{"compound": "Sc2Se3", "space_group": "Fddd", "system": "Mg on Sc's site", "method": "a hydrogen-like model (on r²SCAN's band mass)", "remark": "a hydrogen-like estimate", "depth ΔE of the deepest defect level from the closer of E_c and E_v [eV]": 0.01, "E_A − E_V for Mg [eV]": 0.01}
{"compound": "Cu2Al2Se3S", "space_group": "C2", "system": "As_Se defect", "method": "r²SCAN, against HSE06's band edges", "depth ΔE of the deepest defect level from the closer of E_c and E_v [eV]": 1.06, "dopant acceptor ionization energy E_A − E_V [eV]": 1.06}
{"compound": "ilmenite-type CuVO3", "space_group": "R-3", "system": "Lu_V defect", "method": "r²SCAN, against HSE06's band edges", "depth ΔE of the deepest defect level from the closer of E_c and E_v [eV]": 0.27}
{"compound": "BiSeCl (bismuth selenide chloride)", "space_group": "Pnma", "system": "H_i defect", "method": "r²SCAN+rVV10, against HSE06's band edges", "depth ΔE of the deepest defect level from the closer of E_c and E_v [eV]": 0.30, "donor level below the CBM [eV]": 0.30, "acceptor ionisation energy (E_A − E_V) [eV]": 2.23, "formation energy of interstitial H⁺ with the Fermi level at the valence band maximum [eV]": -0.30}
{"compound": "TlAgPbAs2S5", "space_group": "P-1", "system": "Ge on As's site", "method": "r²SCAN+rVV10, against HSE06's band edges", "depth ΔE of the deepest defect level from the closer of E_c and E_v [eV]": 0.91, "donor level below the CBM [eV]": 1.21, "dopant acceptor ionization energy E_A − E_V [eV]": 0.91}
{"compound": "cadmium beryllium oxide (Cd3BeO4)", "space_group": "Pmn2_1", "system": "C_O defect", "method": "r²SCAN, against HSE06's band edges", "depth ΔE of the deepest defect level from the closer of E_c and E_v [eV]": 0.60}
{"compound": "sodium calcium aluminum phosphide (Na3Ca3AlP4)", "space_group": "P6_3mc", "system": "Si_P defect", "method": "r²SCAN, against HSE06's band edges", "depth ΔE of the deepest defect level from the closer of E_c and E_v [eV]": 0.83, "dopant acceptor ionization energy E_A − E_V [eV]": 0.83}
{"compound": "PbFCl-type strontium fluoride chloride", "system": "H_i defect", "method": "r²SCAN+rVV10, against HSE06's band edges", "depth ΔE of the deepest defect level from the closer of E_c and E_v [eV]": 2.91, "donor level below the CBM [eV]": 2.91, "acceptor ionisation energy (E_A − E_V) [eV]": 4.52, "formation energy of interstitial H⁺ with the Fermi level at the valence band maximum [eV]": -1.14}